Calculated properties

* ScTa2Mn9 [R-3m, rhombohedral]: r2SCAN ΔEf -0.01 eV per atom